molybdenum substituted for silicon at the (113) twin boundary in C54-structured TiSi2, one solute atom per 0.72 nm², with a the shortest axis and c the longest by DFT (r2SCAN) (remark: not checked against measurements) -> energy change on moving the solute from a substitutional site in bulk TiSi2 to the most stable segregation site -1.92 eV